{"formula": "aqueous oxidation of the Ge-H bond of GeH(GeH3)2-H (a cluster model of germanium) by H2O2 with H3O⁺", "case": "1 mol dm⁻³ preassociated etchant, 3 further water molecules treated explicitly, oxidation in one elementary step", "xc": "LC-ωPBE-D3(BJ)/SMD//B3LYP-D4", "remark": "this method missed its lab check; the change with temperature is unreliable; ωB97M-V's barriers for Ge and SiGe are far above those from measured etch rates", "log10(k_Eyring/s⁻¹) per bond at 80 °C with 1 mol/L pre-associated etchant": -9.4}
{"formula": "amorphous mixed oxide of indium, gallium and zinc in the atomic proportions 2:3:1", "case": "Zn atom (bonded to 4 O; 3.35 Å from the defect) at an O vacancy holding one H (charge +1; as H on metal; the missing O was bonded to 1 In and 2 Ga; nearest metals Ga at 2.0 Å, In at 2.0 Å, Ga at 2.4 Å, Ga at 3.5 Å and Zn at 3.5 Å)", "xc": "DFT-r2SCAN", "remark": "not checked against measurements; a learned potential made the glass; without the cell's charged background, about 0.2 eV higher per unit of positive charge; with the core hole its sign may differ", "Zn 1s binding energy shift in the initial-state approximation, relative to the Zn mean in the pristine film [eV]": -0.09, "Zn 1s binding energy shift in the initial-state approximation, relative to the same atom without the defect [eV]": -0.01}
{"formula": "W(111)/Pca2_1-ZrO2(111)/W(111) junction in short circuit", "case": "6-cation-layer film, bcc-W strained to the film lattice, abrupt monodomain model, polarization referenced to the cubic fluorite phase", "xc": "PBEsol on r²SCAN+rVV10 geometries", "remark": "the same calculation in r2SCAN+rVV10 missed its lab check; the electrode is strained by up to 7.2%; includes any change in the interface's bonding", "change in electron barrier height on polarisation reversal (pointing away from the electrode minus towards it) [eV]": -0.15}
{"formula": "WCl6 on bare TiO2 anatase (101)", "case": "molecular adsorbate, areal density 0.86 nm⁻²", "xc": "ωB97M-V//r²SCAN+rVV10", "remark": "not checked against measurements; at best metastable, as a reacted form is lower in r2SCAN+rVV10", "adsorption energy (negative if bound) [eV]": -0.81}
{"formula": "O vacancy in low-density a-InGaZnO4 (density 5.53 g/cm³)", "case": "168-atom supercell, sample 5", "xc": "DD-PBE0", "remark": "a learned potential made the glass; not checked against measurements; corrected for the glass's own relaxation", "E_CBM − ε(+2/0), each charge state in its own ground-state site [eV]": 0.35}
{"formula": "the aqueous equilibrium [NbO(OH)3(H2O)2] + C2H8O7P2 ⇌ [NbO(C2H6O7P2)(OH)(H2O)2] + 2 H2O", "case": "ligand, in any protonation state: 1-hydroxyethane-1,1-diphosphonate", "xc": "PBE0-D3(BJ)/SMD//B3LYP-D4 with no outer waters", "remark": "not checked against measurements, and ωB97M-V/SMD's mean absolute error on binding constants is 8.1 log units", "decimal logarithm of the equilibrium constant K at 25 °C": 13.8}
{"formula": "the Si adatom on Si-terminated C54 TiSi2(011)", "case": "top atoms shifted to the lowest form found in the cut's own cell, with a the shortest axis and c the longest", "xc": "DFT-PBEsol", "remark": "the same calculation in r2SCAN missed its lab check on pure metals' adatoms; its lowest form is Si vacancy plus 2 × Si adatom; a lower path may exist; this form of the face wouldn't be stable in equilibrium", "activation energy for migration along [-100] [eV]": 0.91, "transition-state energy above the lowest-lying metastable state on the migration path along [-100] [eV]": 0.81, "migration barrier perpendicular to [-100] [eV]": 1.10, "barrier height for diffusion across [-100] (lowest metastable state on the path taken as zero) [eV]": 1.00}
{"formula": "polar orthorhombic (Pca21) ZrO2 with Mo on 6.25% of the cation sites and compensating vacancies on 3.12% of the cation sites", "case": "stress-free, one quasi-random Zr29Mo2O64 cell", "xc": "r²SCAN+rVV10", "remark": "not checked against measurements", "bulk modulus (Voigt–Reuss–Hill average) [GPa]": 164, "Hill shear modulus, GH [GPa]": 93}
{"formula": "wurtzite GaN", "case": "Ge substitutional on N (GeN), charge +2, spin 3/2, about C3v symmetry, nucleus: Ga with 4 N at 1.92 to 1.96 Å, 5.0 Å from the atom with the most spin, mean of 6 alike", "xc": "DFT-HSE06", "remark": "the isotropic part lacks core polarization", "⁶⁹Ga principal hyperfine coupling constant (smallest in magnitude) [MHz]": 1.57, "⁶⁹Ga principal hyperfine coupling constant (second largest in magnitude) [MHz]": 1.98, "⁶⁹Ga A-tensor eigenvalue of largest magnitude [MHz]": 5.79}
{"formula": "Ti42Si8N50 in the amorphous state", "case": "non-spin-polarized, neighbour cutoff = sum of covalent radii + 0.45 Å", "xc": "DFT-r2SCAN", "remark": "a learned potential made the glass", "mean number of silicon atoms coordinating each titanium atom": 0.81, "average Ti–Ti coordination number": 8.75}
{"formula": "(0001)-oriented wurtzite-type Al0.75Sc0.25N between Zr(0001) electrodes at zero bias", "case": "single-domain film 8 cation planes thick, less abundant cation ordered in zigzag chains, hexagonal close-packed zirconium strained to match the film", "xc": "TASK on r²SCAN+rVV10 geometries", "remark": "the same calculation in r2SCAN+rVV10 missed its lab check; an interface reacted; includes any change in the interface's bonding", "change in electron barrier height on polarisation reversal (pointing away from the electrode minus towards it) [eV]": -1.06}
{"formula": "diamond cubic Si", "case": "substitutional Rh dopant (RhSi), total spin moment of 1 μB in the 0 charge state and 0 μB in the -1 charge state", "xc": "HISS", "remark": "such values missed their lab check", "emission linewidth at 0 K for hole capture by the -1 charge state [eV]": 0.14}
{"formula": "interstitial Cl in amorphous In-Ga-Zn oxide (In:Ga:Zn = 2:2:1)", "case": "charge -1, as a chloride ion, with Cl bonded to Ga at 2.49 Å, In at 2.67 Å, In at 2.82 Å, In at 2.83 Å", "xc": "DFT-r2SCAN", "remark": "a learned potential made the glass", "highest harmonic frequency from a partial Hessian of the defect atoms only [1/cm]": 253, "Bader effective charge of that Cl [e]": -0.69}
{"formula": "gaseous PH2(NHMe)", "case": "name: (methylamino)phosphine", "xc": "ωB97X-D3(BJ)", "zero-point vibrational energy [eV]": 1.989}
{"formula": "reaction Ru(chd)* → Ru* + chd* on Ru(0001) precovered with 1.9 C6H6 per nm²", "case": "1.59 nm² cell, chd: 1,3-cyclohexadiene", "xc": "harmonic transition-state theory on rev-vdW-DF2", "remark": "this method missed its lab check on clean surfaces' barriers; the saddle is mainly another motion than the bond's breaking", "log10 of the rate constant of the forward reaction in s⁻¹ at 200 °C": -12.3, "log10 of the rate constant of the forward reaction in s⁻¹ at 300 °C": -8.1, "log10 of the rate constant of the forward reaction in s⁻¹ at 400 °C": -5.1, "log10 of the site-normalized backward rate constant in s⁻¹ at unit coverages, 300 °C": -4.2}
{"formula": "interstitial H in amorphous In-Ga-Zn-O with an In:Ga:Zn atomic ratio of 4:2:3", "case": "site average", "xc": "HSE06 (relaxed in HSE06) + transition-state theory with r²SCAN prefactors", "remark": "a learned potential made the glass; not checked against measurements; in r2SCAN it would probably ionise first at some sites", "order of magnitude (log10) of the per-second rate of the lowest-barrier H hop among the metals at 100 °C, charge state -1": 2.7, "order of magnitude (log10) of the per-second rate of the lowest-barrier H hop among the metals at 250 °C, charge state -1": 5.7, "order of magnitude (log10) of the per-second rate of the lowest-barrier H hop among the metals at 400 °C, charge state -1": 7.3}
{"formula": "the reaction Mo((CH3)3CN)2(CH3NCH2)(N(CH3)2)* → Mo((CH3)3CN)2(N(CH3)2)* + CH3NCH2* on Mo(321)", "xc": "harmonic transition-state theory on rev-vdW-DF2", "remark": "this method missed its lab check on barriers", "log10 of the rate constant of the forward reaction in s⁻¹ at 200 °C": 6.9, "log10 of the rate constant of the forward reaction in s⁻¹ at 300 °C": 8.0, "log10 of the rate constant of the forward reaction in s⁻¹ at 400 °C": 8.7, "log10 of the site-normalized backward rate constant in s⁻¹ at unit coverages, 300 °C": -5.6}
{"formula": "a-InGaO (In:Ga = 1:5)", "case": "Ga atom (neighbours O at 1.92, 1.98, 1.99 and 2.02 Å; H at 1.61 Å; nearest metal Ga at 2.90 Å; 1.61 Å from the defect) at an O vacancy holding one H (charge -1; as H on metal; the missing O was bonded to 3 Ga; nearest metals Ga at 1.9 Å, Ga at 2.0 Å, Ga at 2.6 Å, Ga at 3.2 Å and Ga at 3.4 Å)", "xc": "LAK ΔSCF on r²SCAN geometries", "remark": "not checked against measurements; a learned potential made the glass; metals trap two of the electrons, and in HSE06 such forms are almost never as stable as charge +1; without the cell's charged background, about 0.2 eV higher per unit of positive charge", "Ga 2p core-level binding energy shift relative to the Ga average in the defect-free film [eV]": -0.29}
{"formula": "In2O3 in the amorphous state", "case": "In atom (bonded to 5 O; 3.99 Å from the defect) at interstitial H (charge +1; as a hydroxyl; nearest metals In at 2.7 Å, In at 2.7 Å, In at 2.7 Å, In at 2.8 Å and In at 2.9 Å)", "xc": "HSE06 on r²SCAN geometries", "remark": "such values missed their lab check, which had only other elements; a learned potential made the glass", "C_Q(¹¹⁵In) [MHz]": -76}
{"formula": "one Co atom on free-standing monolayer 1T-ZrS2 with two S vacancies, one in each face and as close as they can be", "xc": "r²SCAN+rVV10", "remark": "not checked against measurements; the empty opening is metastable", "barrier to cross the sheet from its landing position [eV]": 1.67}
{"formula": "the transition state of the gas-phase ligand exchange TiCpCl3 + AlH3 → TiHCpCl2 + AlH2Cl", "case": "singlet path, step 2 of 2", "xc": "ωB97X-D3(BJ)", "unsigned imaginary frequency νi [1/cm]": 53, "length of the additional Ti-Al bond between the two reactants [Å]": 3.26, "Ti–Al Mayer BO (additional inter-reactant bond)": 0.22, "sum of Hirshfeld charges on the atoms of the first reactant [e]": 0.10}
{"formula": "gaseous AlH2Br", "xc": "PBE0-D3(BJ)", "μ [D]": 1.18, "E_HOMO [eV]": -8.26, "calculated HOMO–LUMO gap [eV]": 6.51, "ZPE [kJ/mol]": 36.9, "standard-state entropy at 298 K [J/(mol K)]": 265, "harmonic wavenumber of the most intense infrared absorption [1/cm]": 767}
{"formula": "CHNC adsorbed on Rh(111)", "xc": "r²SCAN+rVV10//rev-vdW-DF2", "remark": "the same calculation in rev-vdW-DF2 missed its lab check; the slab's lower magnetic state isn't used", "formation energy relative to CH4(g), NH3(g) and H2(g) [eV]": 3.74}
{"formula": "cubic C", "sg": "No. 227", "case": "B interstitial (B_{i}), defect charge +1, concentration 1e20 cm⁻³, carrier-phonon scattering not included", "xc": "HSE06 (partly with r²SCAN force constants) + T-matrix and Boltzmann transport", "remark": "the same calculation in r2SCAN missed its lab check on dopants that give free carriers; from a small supercell, whose images affect the defect strongly", "lattice thermal conductivity at room temperature with a boundary scattering length of 20 nm [W/m-K]": 61.1, "lattice thermal conductivity at room temperature with a boundary scattering length of 100 nm [W/m-K]": 154, "lattice thermal conductivity at room temperature with a boundary scattering length of 1000 nm [W/m-K]": 271}
{"formula": "gas-phase oxidative addition of CH3CH2I to RhCl(CO) to form Rh(C2H5)ClI(CO)", "xc": "ωB97X-D3(BJ)", "Hirshfeld partial charge on the Rh atom of the first reactant [e]": 0.40, "C–I interatomic distance for the bond undergoing reaction in the second reactant [Å]": 2.13, "Mayer bond order of the reacting C-I bond in the second reactant": 1.03, "Hirshfeld charge of the reacting C atom in the second reactant [e]": -0.08}
{"formula": "aqueous cleavage of the Si-N bond of Si(NHSiH3)2F-NHSiH3 (a cluster model of silicon nitride) by water (helped by NH4⁺)", "case": "3 added explicit waters, c(etchant) = 1 mol/L, along the associative path", "xc": "LC-ωPBE-D3(BJ)/SMD//B3LYP-D4", "remark": "this method missed its lab check; the change with temperature is unreliable; ωB97M-V's Si-N barriers are far below those from measured etch rates", "log10 of the reaction rate per bond in 1/s from the Eyring equation at 80 °C with 1 M etchant": 1.1}
{"formula": "pristine Co(0001)", "case": "surface Co atom (bonded to H and 9 Co; level with the adsorbate-free surface's top heavy atom; one of 2 alike) beside reacted SiHCl3 (split into Cl2Si (on Co), H (on Co) and Cl (on Co)), adsorption density 1.19 nm⁻²", "xc": "r²SCAN ΔSCF on r²SCAN+rVV10 geometries", "remark": "its lab check passed, but had no case like this; its calibration, in a metal, may not carry over; other products may be lower; about the mean of a spin-split line", "binding energy Eb of the cobalt 2p3/2 level with respect to the Fermi energy after calibration to one experimental line [eV]": 778.33}
{"formula": "gas-phase ion-pair formation e⁻ + PdMe → Pd⁺ + CH3⁻ + e⁻", "xc": "ωB97M-V//ωB97X-D3(BJ)", "remark": "not checked against measurements", "thermochemical threshold at 0 K [eV]": 9.89}
{"formula": "gas-phase ligand exchange between RhH(CO)4 and AlCl3 to form RhCl(CO)4 and AlHCl2", "xc": "ωB97X-D3(BJ)", "ΔSr(T = 298 K, P = 1 bar) [J/(mol K)]": 11.2, "zero-point energy correction to the reaction enthalpy [kJ/mol]": -4.6}
{"formula": "cubic AlN", "sg": "No. 216", "case": "glide on (111) with slip vector 1/6[11-2], glide-set plane neighbouring an intrinsic fault, as for twin growth", "xc": "DFT-r2SCAN", "Burgers vector magnitude of the slip [Å]": 1.784}
{"formula": "a-InGaO (In:Ga = 3:1)", "case": "In atom (bonded to 6 O; 3.31 Å from the defect) at interstitial H (charge -1; as a hydroxyl; nearest metals In at 2.6 Å, In at 2.6 Å, In at 3.2 Å, Ga at 3.2 Å and In at 3.3 Å)", "xc": "DFT-r2SCAN", "remark": "not checked against measurements; a learned potential made the glass; it may ionize in a larger cell; metals trap two of the electrons, and in HSE06 such forms are almost never as stable as charge +1; without the cell's charged background, about 0.2 eV higher per unit of positive charge; with the core hole its sign may differ", "In 1s binding energy shift in the initial-state approximation, relative to the In mean in the pristine film [eV]": -0.50, "In 1s binding energy shift in the initial-state approximation, relative to the same atom without the defect [eV]": 0.09}
{"formula": "gaseous LuI2⁺", "case": "singlet, cation of: lutetium diiodide", "xc": "ωB97X-D3(BJ)", "zero-point vibrational energy [eV]": 0.031}